r²SCAN+D3(BJ)-ATM gives intermetallic ZrAuAl in F-43m, cubic a calculated energy gap of 0.74 eV.

r²SCAN+D3(BJ)-ATM+SOC predicts that the (001) surface of CsBF4 in Pnma (11.5 Å film) has a valence band maximum below the vacuum level of 8.85 eV.

DFT (r2SCAN) gives a neutral missing strontium atom (site 3 of 7) in ordered Ba0.0625Sr0.9375 in P4/mmm, tetragonal (Sr-rich limit, 32-atom supercell) a ΔE_f of 1.17 eV.

hybrid DFT (HSE06) predicts that a neutral missing cobalt atom (site 1 of 2) in intermetallic MgCo6Zn6 in Immm, orthorhombic (26 atoms per supercell, pure elements as reference) (remark: doubtful: it includes the strain energy of another functional's geometry) has a ΔE_f of 1.46 eV.

DFT (r2SCAN) predicts that the (11-20) surface of Mg2HgZnTe4 in P3m1 (11.2 Å film) has a calculated direct gap E_g,dir of 1.787 eV.

r²SCAN+SOC predicts that gallium substituting for silicon (6-fold site) in scandium silicide (Sc3Si5) in P31m, trigonal (1 out of 15) has a near-Fermi-level density of states (DOS, window half-width ≈ 0.4 eV) of 0.324 states/eV per atom.

DFT (r2SCAN) predicts that the (101) surface of TiBi2 in I4/mcm (11.2 Å film) has an electron work function of 4.08 eV.

PET-OMat-S (machine-learned potential) gives the (311) face of Ni (11.5 Å slab) a specific surface energy of 2.46 J/m^2. As measured, Ni (Fm-3m) has a mean surface energy of 1.86 J/m² (in ultra high vacuum or helium).

HISS gives magnesium silver indium selenide (Mg2AgInSe4) in Cm, monoclinic a calculated energy gap of 1.54 eV.

PET-OMAD-S (machine-learned potential) predicts that Br3Ca3P in Pm-3m, cubic has a cell volume per atom of 27.9 Å³/atom.

HSE06+D3 predicts that a nanosheet of B2O9S2 in C2, monoclinic (N = 2 layers) has a valence band maximum below the vacuum level of 10.97 eV.

N12 predicts that mercury substituting for sodium (site 3 of 3) in sodium indium chloride (Na3InCl6) in R3, rhombohedral (1 out of 9) (remark: doubtful: the moment doesn't fit the electron count, so bands are partly filled on this k-mesh) has a M_tot per cell of 0.778 μB and a max. atomic spin moment m_s of 0.315 μB.